Computed values

RPBE on rescaled r²SCAN geometries predicts that interstitial He diffusion in NiSi (Pnma) (pathway passes through substitutional He on the Si site, with the Si atom kicked out) (remark: not checked against measurements) has a diffusion barrier along [010] without ZPE correction of 0.84 eV and a migration energy Em along [010] including r2SCAN ZPE of 0.79 eV. PBEsol on rescaled r²SCAN geometries gives interstitial O diffusion in RhSi (Pnma) (remark: not checked against measurements) a diffusion barrier along [010] without ZPE correction of 0.21 eV and a migration energy Em along [010] including r2SCAN ZPE of 0.18 eV. r²SCAN+rVV10 on rescaled r²SCAN geometries gives interstitial F diffusion in TiSi (Pnma) (remark: not checked against measurements) a diffusion barrier along [010] without ZPE correction of 0.83 eV and a migration energy Em along [010] including r2SCAN ZPE of 0.81 eV.